With transition-state theory on r2SCAN+rVV10, we obtain for the etch step H2O2(g) → H2O (near the surface, with no covalent bond to it) + O (on a further Si and a further H), with the surface's Si-H parted (the first reaction of H2O2 near the Si-H end group's bond of (*Si)3SiH) on Si(111) whose top-layer Si atoms each carry one H (1.15 nm² supercell) (remark: this method missed its lab check on barriers; another bond may react more easily) a log10 of the rate in s⁻¹ at which a free site reacts over the barrier with the gas at 1 Torr, 25 °C of -8.9, a log10 of the rate in s⁻¹ at which a free site reacts over the barrier with the gas at 1 Torr, 250 °C of -3.7, a log10 of the rate in s⁻¹ at which a free site reacts over the barrier with the gas at 1 Torr, 600 °C of -0.7, a common logarithm of the elementary-step rate constant in s⁻¹ at 25 °C, referenced to the adsorbed state of -1.7 and a common logarithm of the elementary-step rate constant in s⁻¹ at 250 °C, referenced to the adsorbed state of 4.4.
With transition-state theory on rev-vdW-DF2//r2SCAN+rVV10, we obtain for the reaction O-SiMe3* + WF6 → O-WF5* + SiMe3F (inhibitor's displacement; following O-H* + SiMe3(NMe2) → O-SiMe3* + HNMe2; the grafted Si is bonded to one O of the surface) on α-cristobalite SiO2(101) with 4.9 single silanols per nm² (1.63 nm² cell) (remark: not checked against measurements; a higher saddle may lie on the way) a decadic logarithm of the rate per available site in 1/s, from the gas phase over the barrier, at 1 Torr and 100 °C of -24.5, a decadic logarithm of the rate per available site in 1/s, from the gas phase over the barrier, at 1 Torr and 200 °C of -19.5, a decadic logarithm of the rate per available site in 1/s, from the gas phase over the barrier, at 1 Torr and 300 °C of -16.3, a decadic logarithm of the rate per available site in 1/s, from the gas phase over the barrier, at 1 Torr and 400 °C of -13.9, a log k (base 10, s⁻¹) referenced to the adsorbed state, T = 100 °C of -17.0 and a log k (base 10, s⁻¹) referenced to the adsorbed state, T = 200 °C of -11.4.